Simulation summary

Crystal, Symmetry, Case, Theory, Result
dolomite (CaMgC2O6), -, ε_biax = -1.2% in the (0001) plane, PET-OMAD-S (machine-learned potential), total energy per atom referenced to zero strain 1.970 meV per atom; average in-plane stress (tensile positive) -2.439 GPa
monoclinic NbWS2Se2, Pm, uniaxially strained by +1.5% along [010], PBE+D3(BJ), calculated band gap Eg 0.00 eV